Computed values

Crystal  Symmetry  Case  Method  Remark  Enthalpy of formation [eV/atom]  experiment
TaAl  Pm-3m  -  PET-OMat-S (machine-learned potential)  -  0.08  TaAl (phase not stated): formation enthalpy -19.2 kcal/mol (298 K)
AlB2N2P  P3m1  -  PBEsol  -  -0.69  -
CaRh2P2  I4/mmm  -  PBEsol  -  -1.04  -
Pb2MoWO8  I-4  -  PBEsol  -  -1.92  -
half-Heusler MgCuBi  -  -  PBEsol  -  -0.14  -
GaScIn2N4  R-3m  -  LDA  -  -0.65  -
ZrVC  R3m  -  SevenNet-l3i5 (machine-learned potential)  -  -0.48  -
Li4Zn4AsP3  P-43m  -  PBEsol  -  -0.54  -
CdAuSn  P63/mmc  -  PBEsol  -  -0.04  -
InAl2NAs2  I-4m2  -  r2SCAN  -  -0.49  -
AuAg2In  P3m1  -  PBEsol  -  -0.01  -
RbYTe2  R-3m  -  LDA  -  -1.42  -
L12 AgPt3  Pm-3m  -  LDA  -  0.02  -
SnS  P42/mmc  -  r2SCAN  -  -0.13  SnS (Pnma): formation enthalpy -100 kJ/mol, or -0.5182 eV/atom (298 K)
NiCu2Al  P2/m  -  PBE  -  -0.24  -
TiSiN  I41md  -  PET-OMat-S (machine-learned potential)  -  -0.50  -
LaSc3As4  Pm-3m  -  r2SCAN  doubtful: it includes the strain energy of another functional's geometry  -1.52  -
RhAgCu2  P4/mmm  -  AM05  -  0.12  -
HfTi3N4  Pm-3m  -  PET-OMAD-S (machine-learned potential)  -  -1.93  -
B2NP  Cm  -  PET-OMat-S+D3(BJ) (machine-learned potential)  -  -0.44  -
RuRhAl2  P4/mmm  1 + 1 superlattice  r2SCAN  -  -0.98  -
ZrTi2B6  R-3m  -  PBEsol  -  -1.07  -
thallium indium disulfide (TlInS2)  I4/mcm  -  LDA  doubtful: it includes the strain energy of another functional's geometry  -0.57  -
PbBe2P2  P-3m1  -  PET-MAD-S 1.6 (machine-learned potential)  -  -0.20  -
HfTaCu2  P-6m2  -  PBEsol  -  0.26  -
TiMo2  I4/mmm  -  r²SCAN+rVV10  -  -0.15  -
YNi2Si2  I4/mmm  -  PBE  -  -0.85  -
SrCaPd4P4  Cmmm  -  AM05  -  -0.93  -
AgSn2  Fm-3m  -  PBE  -  0.08  -
Mg3ZnO4  Cm  -  PBEsol  -  -2.41  -
AgRu3  I4/mmm  -  PBEsol  -  0.54  -
ZrHfC  R3m  -  PBE  -  -0.70  -